According to PBE, the (11-20) wurtzite SiGe surface (H-capped slab of thickness 11.9 Å) has a surface energy γ relative to the bulk crystal and gas-phase H2 of 0.244 J/m2.

According to r2SCAN, the (11-20) Ge3Si surface [P3m1, No. 156] (H-capped slab of thickness 6.0 Å) (remark: doubtful: it includes the strain energy of another functional's geometry) has a surface energy γ relative to the bulk crystal and gas-phase H2 of 0.294 J/m2.

At the PET-OMat-S (machine-learned potential) level, the (11-20) surface of GeSi2 [P3m1] (5.9 Å film, hydrogen-capped) shows a surface energy γ relative to the bulk crystal and gas-phase H2 of 0.121 J/m2.

At the PBEsol level, the (1 1 1) C surface [Fd-3m, No. 227] (H-capped slab of thickness 16.4 Å) shows a surface energy γ relative to the bulk crystal and gas-phase H2 of -0.946 J/m2.

At the PBE level, the (010) surface of SiSn [Imm2] (11.1 Å film, hydrogen-capped) shows a surface energy γ relative to the bulk crystal and gas-phase H2 of 0.227 J/m2.

At the r2SCAN level, the (10-10) SnGe3 surface [P-3m1, No. 164] (H-capped slab of thickness 3.6 Å) shows a surface energy γ relative to the bulk crystal and gas-phase H2 of 0.284 J/m2.

At the PET-OMat-S (machine-learned potential) level, the (1 1 1) face of gray tin (Sn) (H-capped slab of thickness 15.1 Å) shows a surface energy γ relative to the bulk crystal and gas-phase H2 of 0.349 J/m2.

At the PBEsol level, the (1 0 0) SnSi2 surface [Imma, No. 74] (H-capped slab of thickness 6.1 Å) shows a surface energy γ relative to the bulk crystal and gas-phase H2 of 0.176 J/m2.

At the PET-MAD-S 1.6 (machine-learned potential) level, the (1 0 0) SnSi2Ge3 surface [I-4m2, No. 119] (H-capped slab of thickness 8.1 Å) shows a surface energy γ relative to the bulk crystal and gas-phase H2 of 0.354 J/m2.

At the PBE+D3(BJ) level, the (0 1 0) Sn3GeSi2 surface [Imm2, No. 44] (H-capped slab of thickness 8.6 Å) (remark: doubtful: it includes the strain energy of another functional's geometry) shows a surface energy γ relative to the bulk crystal and gas-phase H2 of 0.472 J/m2.

At the PBE level, the (11-20) surface of 2H-SiC [P63mc] (6.2 Å film, hydrogen-capped) shows a surface energy γ relative to the bulk crystal and gas-phase H2 of -0.036 J/m2.

At the PET-MAD-S 1.6 (machine-learned potential) level, the (10-10) surface of SnGe [P-3m1] (3.8 Å film, hydrogen-capped) shows a surface energy γ relative to the bulk crystal and gas-phase H2 of 0.365 J/m2.